DFT results

crystal & method & remark & result \\
\hline
Si(110) with a CuScO$_{2}$(11-22) overlayer, lattice match 4 & r2SCAN+rVV10 with HSE06 band edges & - & VBO (CuScO$_{2}$ relative to Si) -1.05 eV; CBO (CuScO$_{2}$ relative to Si) 1.48 eV \\
GaAs(111)B with a Na$_{2}$Se(111) overlayer, lattice match 2 & r2SCAN+rVV10 with HSE06 band edges & - & VBO (Na$_{2}$Se relative to GaAs) -1.12 eV; CBO (Na$_{2}$Se relative to GaAs) 0.518 eV \\
ZnSnAs$_{2}$(110) with an InGaP$_{2}$(100) [zincblende (110)] overlayer & r2SCAN+rVV10 with HSE06 band edges & - & VBO (InGaP$_{2}$ relative to ZnSnAs$_{2}$) -0.507 eV; CBO (InGaP$_{2}$ relative to ZnSnAs$_{2}$) 0.630 eV \\
Si$_{2}$CN$_{4}$(100) with a KPrO$_{2}$(10-14) overlayer & r2SCAN+rVV10 with HSE06 band edges & 4f levels left out & VBO (KPrO$_{2}$ relative to Si$_{2}$CN$_{4}$) 0.357 eV; CBO (KPrO$_{2}$ relative to Si$_{2}$CN$_{4}$) -0.387 eV \\
F-43m CuCl(110) on Cc Cu2GeSe3(010) & r2SCAN+rVV10 with HSE06 band edges & - & VBO (CuCl relative to Cu$_{2}$GeSe$_{3}$) -0.761 eV; CBO (CuCl relative to Cu$_{2}$GeSe$_{3}$) 1.12 eV \\
KF(100) with a PbSe(100) overlayer & r2SCAN+rVV10 with HSE06 band edges & - & VBO (PbSe relative to KF) 4.68 eV; CBO (PbSe relative to KF) -3.41 eV \\
Cmce LaOS(111) on Fm-3m AgBr(100), fit 2 & r2SCAN+rVV10 with HSE06 band edges & - & VBO (LaOS relative to AgBr) 0.512 eV; CBO (LaOS relative to AgBr) 1.08 eV \\
P4/nmm BaZrN2(001) on F-43m GaAs(110), fit 2 & r2SCAN+rVV10 with HSE06 band edges & - & VBO (BaZrN$_{2}$ relative to GaAs) 0.792 eV; CBO (BaZrN$_{2}$ relative to GaAs) 1.47 eV \\
Fm-3m KH(110) on P63/mmc Mg3BN3(10-10) & r2SCAN+rVV10 with HSE06 band edges & - & VBO (KH relative to Mg$_{3}$BN$_{3}$) -1.29 eV; CBO (KH relative to Mg$_{3}$BN$_{3}$) 0.642 eV \\
CaZn$_{2}$P$_{2}$(0001) with a hexagonal MoS$_{2}$(0001) overlayer & r2SCAN+rVV10 with HSE06 band edges & - & VBO (MoS$_{2}$ relative to CaZn$_{2}$P$_{2}$) -0.657 eV; CBO (MoS$_{2}$ relative to CaZn$_{2}$P$_{2}$) -0.707 eV \\
Pna21 BiInO3(110) on I4/mmm Sr2ZnN2(001) & r2SCAN+rVV10 with HSE06 band edges & - & VBO (BiInO$_{3}$ relative to Sr$_{2}$ZnN$_{2}$) -1.95 eV; CBO (BiInO$_{3}$ relative to Sr$_{2}$ZnN$_{2}$) 0.269 eV \\
Bi$_{2}$OS$_{2}$(001) with a Sb$_{2}$S$_{3}$(101) overlayer & r2SCAN+rVV10 with HSE06 band edges & - & VBO (Sb$_{2}$S$_{3}$ relative to Bi$_{2}$OS$_{2}$) -0.761 eV; CBO (Sb$_{2}$S$_{3}$ relative to Bi$_{2}$OS$_{2}$) 0.0839 eV \\
AlN(10-10) with a ScAlN$_{2}$(100) [wurtzite (11-20)] overlayer & r2SCAN+rVV10 with HSE06 band edges & - & VBO (ScAlN$_{2}$ relative to AlN) 2.09 eV; CBO (ScAlN$_{2}$ relative to AlN) 0.651 eV \\
ZnO(10-10) with a CaSO$_{4}$(001) overlayer & r2SCAN+rVV10 with HSE06 band edges & - & VBO (CaSO$_{4}$ relative to ZnO) -1.73 eV; CBO (CaSO$_{4}$ relative to ZnO) 3.97 eV \\
XeF$_{2}$(110) with a GeSe(100) overlayer & r2SCAN+rVV10 with HSE06 band edges & - & VBO (GeSe relative to XeF$_{2}$) 2.96 eV; CBO (GeSe relative to XeF$_{2}$) 0.411 eV \\
CaO(100) with a LaP(100) overlayer & r2SCAN+rVV10 with HSE06 band edges & - & VBO (LaP relative to CaO) 2.39 eV; CBO (LaP relative to CaO) -2.85 eV \\
Si(110) with a Cs$_{2}$S$_{3}$(010) overlayer, lattice match 3 & r2SCAN+rVV10 with HSE06 band edges & - & VBO (Cs$_{2}$S$_{3}$ relative to Si) -1.14 eV; CBO (Cs$_{2}$S$_{3}$ relative to Si) 0.161 eV \\
Gd$_{2}$O$_{3}$(110) with a CuBS$_{2}$(101) overlayer & r2SCAN+rVV10 with HSE06 band edges & 4f levels left out & VBO (CuBS$_{2}$ relative to Gd$_{2}$O$_{3}$) 1.76 eV; CBO (CuBS$_{2}$ relative to Gd$_{2}$O$_{3}$) -0.898 eV \\
GaS(0001) with a BeTe(110) overlayer & r2SCAN+rVV10 with HSE06 band edges & - & VBO (BeTe relative to GaS) 0.623 eV; CBO (BeTe relative to GaS) 0.729 eV \\
P63mc CdBr2(0001) [4H polytype] on P4/mmm K2PtCl4(100) & r2SCAN+rVV10 with HSE06 band edges & - & VBO (CdBr$_{2}$ relative to K$_{2}$PtCl$_{4}$) -2.62 eV; CBO (CdBr$_{2}$ relative to K$_{2}$PtCl$_{4}$) -1.81 eV \\
tetragonal ZrO$_{2}$(001) with a RuS$_{2}$(100) overlayer & r2SCAN+rVV10 with HSE06 band edges & - & VBO (RuS$_{2}$ relative to ZrO$_{2}$) 2.39 eV; CBO (RuS$_{2}$ relative to ZrO$_{2}$) -1.56 eV \\
P21/c SrBiO3(011) on Pn-3m Cu2O(111), fit 2 & r2SCAN+rVV10 with HSE06 band edges & - & VBO (SrBiO$_{3}$ relative to Cu$_{2}$O) -0.0945 eV; CBO (SrBiO$_{3}$ relative to Cu$_{2}$O) -0.957 eV \\
BiTaO$_{4}$(010) with a RbAgO(101) overlayer & r2SCAN+rVV10 with HSE06 band edges & - & VBO (RbAgO relative to BiTaO$_{4}$) 2.26 eV; CBO (RbAgO relative to BiTaO$_{4}$) 0.927 eV \\
orthorhombic BaTiO$_{3}$(010) with a MgAl$_{2}$O$_{4}$(110) overlayer, lattice match 2 & r2SCAN+rVV10 with HSE06 band edges & - & VBO (MgAl$_{2}$O$_{4}$ relative to BaTiO$_{3}$) -0.553 eV; CBO (MgAl$_{2}$O$_{4}$ relative to BaTiO$_{3}$) 3.20 eV \\